With PBEsol, we obtain for the TiAuCuIn(110) surface (F4̄3m) (slab thickness = 6.8 Å) a density of electronic states g(E) within roughly 0.2 eV on either side of the Fermi level of 0.921 states/eV per atom.

Calculations on the (0001) surface of La2Pt6Zn (P-3m1) (12.1 Å film) with PBEsol yield a density of electronic states g(E) within roughly 0.2 eV on either side of the Fermi level of 0.267 states/eV per atom.

With r²SCAN, we obtain for a (110) slab of Y₅RuCu₄ (about 7 Å thick, with silver in place of the outermost copper) a density of electronic states g(E) within roughly 0.2 eV on either side of the Fermi level of 0.785 states/eV per atom.

Calculations on the Ti₃Nb₂Ru₅(110) surface (P2/m) (slab thickness = 5.6 Å) with PBEsol yield a density of electronic states g(E) within roughly 0.2 eV on either side of the Fermi level of 0.852 states/eV per atom.

With WC, we obtain for the AuCu(110) surface (Pm3̄m) (slab thickness = 10.8 Å) a density of electronic states g(E) within roughly 0.2 eV on either side of the Fermi level of 0.343 states/eV per atom.

With r2SCAN+SOC, we obtain for WTaAs₃ (C2/m) a density of electronic states g(E) within roughly 0.2 eV on either side of the Fermi level of 0.365 states/eV per atom.

With HSEsol, we obtain for the MgSc₄Al₅(101) surface (P4/mmm) (slab thickness = 9.3 Å) a density of electronic states g(E) within roughly 0.2 eV on either side of the Fermi level of 0.535 states/eV per atom.

With HSE06, we obtain for the (110) surface of Hf2NiC (Cmcm) (9.8 Å film) a density of electronic states g(E) within roughly 0.2 eV on either side of the Fermi level of 0.388 states/eV per atom.

With r2SCAN+D3(BJ)-ATM, we obtain for the (100) surface of CrB-type NbB (Cmcm) (6.6 Å film) a density of electronic states g(E) within roughly 0.2 eV on either side of the Fermi level of 0.639 states/eV per atom.

With HSE06, we obtain for the (101) surface of Hf5AlPb2 (I4/mcm) (7.4 Å film) a density of electronic states g(E) within roughly 0.2 eV on either side of the Fermi level of 0.465 states/eV per atom.

Calculations on a sheet of MnS2 (R-3m) (2 layers) with LDA yield a density of electronic states g(E) within roughly 0.2 eV on either side of the Fermi level of 0.528 states/eV per atom, a spin polarisation of the electronic states near the Fermi level of -21.32 %, a maximum local spin moment of 2.331 μ_B, a magnetocrystalline anisotropy energy (positive for an easy axis) of -0.075 meV atom⁻¹, an E_MCA/A of the film (> 0 for easy axis) of -0.843 mJ/m² and an atomic orbital magnetic moment (most magnetic element) of 0.001 μ_B.

Calculations on the Sc₂RuBi(110) surface (P4/mmm) (slab thickness = 9.2 Å) with PBEsol (remark: doubtful) yield a density of electronic states g(E) within roughly 0.2 eV on either side of the Fermi level of 0.784 states/eV per atom.